Crystal & Space group & Case & Functional & Remark & Minimum distance between the two cobalt atoms [Å] \\
\hline
Mn27Co2 & Cm & far pair & r²SCAN & doubtful & 4.543 \\